We ran transition-state theory on HSE06-D3(BJ)//r2SCAN+rVV10 on the reaction [C7H7N]H* + Hf(NMe2)4 → [C7H7N]Hf(NMe2)3* + HNMe2 (Hf(NMe2)4 = tetrakis(dimethylamido)hafnium) at a full inhibitor layer of p-toluidine (bound by toluidine + OH* → C7H8N* + H2O; 4.2 per nm²), less one molecule per cell, on amorphous HfO2 with 6.7 OH per nm² (1.19 nm² cell, gas at 10 Pa) (remark: not checked against measurements; an unconfirmed saddle; one patch of a glass that a learned potential made; other bonds change too; with estimated vibrations) and found that its log10 of the net rate per site in s⁻¹ at 150 °C, ignoring competing reactions is -22.7, its log10 of the net rate per site in s⁻¹ at 250 °C, ignoring competing reactions is -19.6 and its log10 of the net rate per site in s⁻¹ at 350 °C, ignoring competing reactions is -17.4.
When the reaction Ru(EtCp)2 → C14H17Ru* + H* (by C-H scission; Ru(EtCp)2 = bis(ethylcyclopentadienyl)ruthenium) at a full inhibitor layer of (dimethylamino)dimethyl(octyl)silane (bound by SiMe2(nOct)(NMe2) → SiC12H28N* + ½ H2; 1.9 per nm²), less one molecule per cell, on clean Ru(0001) surface (simulation cell cross-section 1.57 nm²) is calculated with optB88-vdW//r2SCAN+rVV10 (remark: not checked against measurements; the reference layer relaxed to a lower form), the E_TS − E(separated reactants) is -0.09 eV, the activation barrier from the adsorbed state is 1.19 eV, the TS energy on the inhibited surface relative to that on the uninhibited surface, each at its best site is 1.58 eV and the ΔE_r for forming the adsorbed products from the non-interacting reactants is -0.89 eV.
We ran transition-state theory on optB88-vdW//r2SCAN+rVV10 on the reaction [C6H6N]* + Si2Cl6 → Cl* + [C6H6N]Si(SiCl3)Cl2 at a full inhibitor layer of aniline (bound by aniline → C6H6N* + ½ H2; 5.4 per nm²) on bare Cu(111) (1.48 nm² cell, gas at 10 Pa) (remark: not checked against measurements; a surface atom is drawn up, over an unknown barrier; with estimated vibrations) and found that its E_a,des of the gaseous product at 400 °C (Arrhenius) is 1.02 eV and its common logarithm of k_des in s⁻¹ for the volatile product at 400 °C is 10.4.
We ran transition-state theory on rev-vdW-DF2//r2SCAN+rVV10 on the reaction Ru(C5H5)Et(CO)2* + H2 → RuH(C5H5)(CO)2* + C2H6 on amorphous Si3N4 with 4.3 NH2 and 4.3 NH per nm², carrying the product of RuCpEt(CO)2 → RuC9H10O2* (with new covalent bonds) (1.16 nm² supercell, gas pressure 10 Pa) (remark: not checked against measurements; a higher saddle may lie on the way; an approximate top, which may be no true saddle; its edge-sharing tetrahedra may be unusually reactive; one patch of a glass that a learned potential made; the adsorbed and transition states count from slightly different forms of the surface; the reference surface relaxed to a lower form; the slab has a lower form; with estimated vibrations) and found that its log10 of the first-order rate constant for reaction of the adsorbed species, in s⁻¹, at 250 °C is -7.3.
When HfCl4 adsorbed on a full inhibitor layer of (dimethylamino)dimethyl(octyl)silane (bound by SiMe2(nOct)(NMe2) + H* → SiC10H23* + C2H7N; 2.8 per nm²) on amorphous SiO2 with 4.1 OH per nm² (1.45 nm² cell) is calculated with transition-state theory on rev-vdW-DF2//r2SCAN+rVV10 (remark: not checked against measurements; one patch of a glass that a learned potential made; the slab has a lower form; with estimated vibrations), the Arrhenius desorption activation energy of the intact molecule at 250 °C is 0.45 eV, the log10 of the rate coefficient for molecular desorption in s⁻¹ at 150 °C is 11.0, the log10 of the rate coefficient for molecular desorption in s⁻¹ at 250 °C is 12.1 and the log10 of the rate coefficient for molecular desorption in s⁻¹ at 350 °C is 12.8.
When H2 adsorbed on a full inhibitor layer of N,N-dimethylaniline (bound by PhNMe2 → C8H10N* + ½ H2; 2.2 per nm²) on clean (100)-oriented TiN surface (simulation cell cross-section 1.78 nm²) is calculated with RPBE//r2SCAN+rVV10 (remark: r2SCAN+rVV10 missed its lab check on layers' densities and losses), the energy of molecular adsorption, with negative values meaning bound is 0.06 eV.
We ran RPBE//r2SCAN+rVV10 on the reaction PC8H19O3* → C8H18 + PHO3* at a full inhibitor layer of octylphosphonic acid (bound by OctPO3H2 → PC8H18O3* + ½ H2; 5.4 per nm²) on bare W(110) (1.48 nm² cell) (remark: r2SCAN+rVV10 missed its lab check on layers' densities and losses; other bonds change too; the products may lie far above their lowest places) and found that its reaction energy ΔE, products in the adsorbed state is -0.74 eV.
When tris(acetylacetonato)ruthenium adsorbed on amorphous Al2O3 with 7.2 OH per nm² (2.22 nm² cell) is calculated with transition-state theory on rev-vdW-DF2//r2SCAN+rVV10 (remark: not checked against measurements; a lower, reacted state exists; one patch of a glass that a learned potential made; the slab has a lower form), the Arrhenius desorption activation energy of the intact molecule at 250 °C is 1.31 eV, the log10 of the rate coefficient for molecular desorption in s⁻¹ at 150 °C is 6.0, the log10 of the rate coefficient for molecular desorption in s⁻¹ at 250 °C is 9.0, the log10 of the rate coefficient for molecular desorption in s⁻¹ at 350 °C is 11.0 and the log10 of the rate coefficient for molecular desorption in s⁻¹ at 450 °C is 12.4.